Computed values

La4AgAuCu2Se8 (P2)
functional: HSE06
remark: doubtful: it includes the strain energy of another functional's geometry
mixing energy relative to La<sub>2</sub>AuCuSe<sub>4</sub> and La<sub>2</sub>AgCuSe<sub>4</sub> in the Pma2 structure: 0.166 meV/atom